Calculations on SiI3At (space group #31) with HSE06+D3 yield an atomic volume of 49 Å³ per atom. Calculations on HfNiGa (space group #189) (+1.5% biaxial strain parallel to (0001)) with rev-vdW-DF2 yield a computed band gap of 0.0 eV.